{"formula": "ScAgSe2", "sg": "P-3m1", "xc": "PBE0", "calculated minimum vertical band gap [eV]": 2.881}
{"formula": "KHg2-type SrAl2", "xc": "r2SCAN", "atomic volume [A^3/atom]": 25}
{"formula": "AgHg2InS4", "sg": "I-42m", "xc": "r2SCAN", "lowest ω_opt(Γ) (< 0 if imaginary) [cm⁻¹]": 25.10, "direction-averaged lattice contribution to the thermal conductivity at 300 K [W/(m·K)]": 0.577, "c-axis lattice thermal conductivity at 300 K [W/(m·K)]": 0.563, "κl,avg (300 K, no isotope scattering) [W/(m·K)]": 0.578}
{"formula": "Co3Pt6CuNi2", "sg": "C2/m", "xc": "r2SCAN", "magnetization M [Bohr magnetons per atom]": 0.7}